Calculated properties

PBEsol predicts that the complex formed by N in an interstitial position and an Al vacancy in tantalum trialuminide [No. 139] (D0_22 phase, vacant Al 4d site) (remark: not checked against measurements) has a ΔE$_f$ relative to the most stable N site (Al-rich limit set by E$_f$ = 0 for a native defect) of 2.57 eV, a ΔE$_f$ relative to the most stable N site (Ta-rich limit set by E$_f$ = 0 for a native defect) of 0.59 eV and a relative formation energy of N (most stable site = 0) at chemical potentials midway between the two limits of 1.06 eV.
r2SCAN gives the defect formed when N substituted on the Al site rearranges in Al$_3$Ni$_5$ [No. 65] (started at the Al 4j position, cell setting a < b) (remark: not checked against measurements; a host atom left its site as it relaxed) a ΔE$_f$ relative to the most stable N site (Ni-rich limit set by E$_f$ = 0 for a native defect) of 0.84 eV, a ΔE$_f$ relative to the most stable N site (Al-rich limit set by E$_f$ = 0 for a native defect) of 1.40 eV and a relative formation energy of N (most stable site = 0) at chemical potentials midway between the two limits of 1.12 eV.
r2SCAN predicts that the complex formed by N in an interstitial position and an Al vacancy in Al$_6$Re [No. 63] (vacancy on the 8e Al site, in a hole beside the vacant site) (remark: not checked against measurements) has a ΔE$_f$ relative to the most stable N site (Al-rich limit set by E$_f$ = 0 for a native defect) of 2.35 eV, a ΔE$_f$ relative to the most stable N site (Re-rich limit set by E$_f$ = 0 for a native defect) of 1.84 eV and a relative formation energy of N (most stable site = 0) at chemical potentials midway between the two limits of 2.07 eV.
r2SCAN gives the complex formed by N in an interstitial position and a Ru vacancy in Ru$_2$Si [No. 62] (vacant Ru 4c position whose closest neighbor is Si, 2.45 Å away) (remark: not checked against measurements) a ΔE$_f$ relative to the most stable N site (Ru-rich limit set by E$_f$ = 0 for a native defect) of 0.95 eV, a ΔE$_f$ relative to the most stable N site (Si-rich limit set by E$_f$ = 0 for a native defect) of 0.25 eV and a relative formation energy of N (most stable site = 0) at chemical potentials midway between the two limits of 0.60 eV.
RPBE predicts that N in an interstitial position in Al$_3$Cu$_2$ [No. 164] (one host Cu atom pushed out of its lattice position) (remark: not checked against measurements; a lower pair with a displaced host atom isn't counted) has a ΔE$_f$ relative to the most stable N site (Cu-rich limit set by E$_f$ = 0 for a native defect) of 0.00 eV, a ΔE$_f$ relative to the most stable N site (Al-rich limit set by E$_f$ = 0 for a native defect) of 0.26 eV and a relative formation energy of N (most stable site = 0) at chemical potentials midway between the two limits of 0.10 eV.
r2SCAN gives the complex formed by N in an interstitial position and a Ti vacancy in titanium trialuminide [No. 139] (Strukturbericht D0_22) (remark: not checked against measurements) a ΔE$_f$ relative to the most stable N site (Al-rich limit set by E$_f$ = 0 for a native defect) of 0.39 eV, a ΔE$_f$ relative to the most stable N site (Ti-rich limit set by E$_f$ = 0 for a native defect) of 2.38 eV and a relative formation energy of N (most stable site = 0) at chemical potentials midway between the two limits of 1.39 eV.